Formula & Space group & Method & Calculated band gap [eV] \\
\hline
AuMnI$_6$ & C2/m & r2SCAN+U+rVV10 & 0.00 \\